First-principles data

* RhSi (P2₁3), free-standing wire, 0.59 nm across and running along [110],, Rh₇Si₇ per period, 14 atoms in total: RPBE on rescaled r2SCAN geometries (remark: not checked against measurements) E − E_bulk per atom at 0 K 0.950 eV atom⁻¹, (E − E_bulk)/A at 0 K (A the nominal surface area) 1.70 J/m^2
* Ni(111) surface carrying 14.4 adsorbed hydrogen atoms per nm², with no termination before adsorption, 0.62 nm² supercell: r2SCAN+rVV10 (remark: from a provisional projection) baseline mean ICOHP per surviving Ni–Ni back bond, prior to modification, surface Ni that goes on to bond 2 added H -1.09 eV, bond-averaged ICOHP for intact back bonds from surface Ni with 2 added H to neighboring Ni, after modification -0.94 eV
* a-SiCN:H (21 at.% H, Si₄₆N₃₂C₂₆H₂₈), one He atom, bottleneck in one cell, ring of 6 Si + 4 C + 2 N, center 1.35 Å from the closest atom of the pristine glass, closest contact d(He–H) = 1.80 Å: PBE0-D3(BJ) on r2SCAN+rVV10 geometries (remark: not checked against measurements; the glass is a bond-switching model) activation energy for permeation, from the gas phase to the top of the easiest path through the glass 1.20 eV, overall diffusion barrier along the optimal minimum-energy path (MEP) through the glass, referenced to the lowest-energy site 1.25 eV
* a-Ta₂O₅, reaction Ta-O + HF → Ta-F + H-O of one molecule with one Ta-O bond, at the top of the reaction barrier for one typical 2.07 Å bond, first shell of the attacked Ta: 6 O, of the leaving O: 3 Ta at 106° and 106° to the bond: r2SCAN+rVV10 (remark: a learned potential made the glass; other bonds change too; the attacked bond doesn't fully break; a higher saddle may lie on the way) Bader charge on the attacked Ta atom 2.98 e, leaving O Bader charge -1.27 e, QTAIM charge of the molecule's F atom -0.76 e, AIM charge on the hydrogen atom being transferred 0.63 e
* gas-phase ion-pair formation e⁻ + GaBr3(py) → GaBr3⁻ + pyridine⁺ + e⁻, py: pyridine: B2GP-PLYP-D3(BJ)//ωB97X-D3(BJ) (remark: not checked against measurements) minimum energy thermochemically required for the reaction at 0 K 8.66 eV
* the gas-phase dissociative ionization e⁻ + GaMe2(SH) → GaMe(SH)⁺ + CH3 + 2 e⁻: CCSD(T)//ωB97X-D3(BJ) (remark: not checked against measurements) minimum energy thermochemically required for the reaction at 0 K 9.85 eV
* zinc-blende SiC, Al interstitial, chemical potentials referenced to the elemental phases: r2SCAN with HSE06 band edges (remark: a lower state may be missing; an unsure finite-size correction; not checked against measurements) defect formation energy E^f for a mid-gap Fermi level 4.38 eV, ground-state defect charge for EF − EV = Eg/2 3 e
* amorphous Ga₂O₃, O atom (neighbours Ga at 1.88 Å (which has 4 O), Ga at 1.91 Å (5 O), Ga at 2.01 Å (5 O); 2.56 Å from the defect) at an O vacancy (charge +1; the missing O was bonded to 3 Ga; nearest metals Ga at 1.7 Å, Ga at 2.0 Å, Ga at 2.8 Å, Ga at 3.1 Å and Ga at 3.4 Å): HSE06 on r2SCAN geometries (remark: not checked against measurements; a learned potential made the glass; it may ionize in a larger cell; this form is never the stable one in HSE06) isotropic component of the ¹⁷O hyperfine tensor -215 MHz, ¹⁷O hyperfine principal value (smallest in magnitude) -203 MHz, ¹⁷O hyperfine coupling Ayy (intermediate-magnitude principal value) -205 MHz, largest-magnitude principal component of the oxygen-17 hyperfine interaction -238 MHz
* OH-terminated amorphous Al₂O₃ (7.2 OH nm⁻²), Si atom (bonded to 4 Br, and to O of the surface) of intact adsorbed SiBr4, θ = 0.90 nm⁻²: r2SCAN on r2SCAN+rVV10 geometries (remark: one small patch, and a learned potential made the glass; the surface is metastable, as it has a lower form; at best metastable, as a reacted form is lower) Bader charge on Si in the ground state 2.65 e, Bader charge of Si with the core hole (hole charge included) 1.67 e, core-hole-induced increase in the adsorbate's Bader electron count (overestimates CT) 0.23
* Be-substituted InP (F-43m, 1.56% Be occupancy on the In site, 3.1×10²⁰ cm⁻³), non-SOC calculation, ordered array of charge-neutral dopants, undoped r2SCAN+rVV10 cell parameters: LAK on r2SCAN geometries (remark: the same calculation in HSE06 missed its lab check) computed doped-minus-undoped band gap difference using the host-like band edges -0.005 eV
* gas-phase dissociation CuCl(C2H4)⁻ → Cu(C2H4)⁻ (as loosely held pieces) + Cl: ωB97M-V//ωB97X-D3(BJ) (remark: not checked against measurements) dissociation energy at 0 K 4.66 eV
* dried amorphous SiO2, with strained, exposed Si and 1.4 free OH per nm², Cl atom (bonded to Si of the surface) of reacted Si(nPr)Cl3 (split into C3H7Cl2Si (on O) and Cl (on Si)), coverage 0.69 per nm²: HSE06 ΔSCF on r2SCAN+rVV10 geometries (remark: its lab check passed, but had no case like this; one small patch, and a learned potential made the glass; the surface is metastable, as it has a lower form; other products may be lower) BE(Cl 2p3/2) relative to E_vac of the surface prior to adsorption (single-line experimental calibration) 206.07 eV